Crystal; Case; Theory; Remark; Decadic logarithm of the barrier-crossing frequency per vacant site in s⁻¹ from the gas at 1 Torr and 25 °C; Decadic logarithm of the barrier-crossing frequency per vacant site in s⁻¹ from the gas at 1 Torr and 250 °C; Decadic logarithm of the barrier-crossing frequency per vacant site in s⁻¹ from the gas at 1 Torr and 600 °C; log10 of the rate constant in s⁻¹ for passage from the adsorbed state through the TS at 25 °C; log10 of the rate constant in s⁻¹ for passage from the adsorbed state through the TS at 250 °C; log10 of the rate constant in s⁻¹ for passage from the adsorbed state through the TS at 600 °C
Si(111), with one H on each top Si atom; etch step (*Si)GeF3 + HF(g) → *SiH + GeF4(g) (HF breaking the last Ge-Si back bond), 1.15 nm² cell; transition-state theory on rev-vdW-DF2//r2SCAN+rVV10; "r2SCAN+rVV10 missed its lab check on barriers; a lower path may exist"; -24.2; -12.7; -6.4; -19.8; -6.3; 0.9
a-SiO₂ slab carrying 1.4 free OH per nm² of surface; etch step (*O)3Si(OH) + HCl(g) → (*O)3SiCl + H2O(g) (HCl replacing OH), Si site, reactant r(Si-O) = 1.62, 1.64, 1.64, 1.66 Å, rupture of the 1.62 Å bond, A_cell = 1.45 nm²; transition-state theory on HSE06-D3(BJ)//r2SCAN+rVV10 with a ωB97M-V cluster correction; "r2SCAN+rVV10 missed its lab check on barriers; one patch of a glass that a learned potential made; one site of one small amorphous model; other bonds change too; the surface is metastable, as it has a lower form"; -13.9; -7.1; -3.5; -9.8; -0.6; 4.3
(100)-oriented Si₀.₅Ge₀.₅ with a 2×1 surface whose dimer atoms each carry one F; "etch step (*Ge)(*Si)SiF2 + HF(g) → (*Ge)SiF3 + *SiH (HF breaking the Si-Si back bond; once the site has reacted with 1 F2), at the Si that starts bonded to F at 1.59, F at 1.59, Si at 2.34 and Ge at 2.38 Å, whose 2.34 Å bond breaks, 1.22 nm² cell"; transition-state theory on HSE06-D3(BJ)//r2SCAN+rVV10 with a CCSD(T) cluster correction; "r2SCAN+rVV10 missed its lab check on barriers; one random arrangement of the alloy"; -20.4; -10.7; -5.4; -15.9; -3.8; 2.6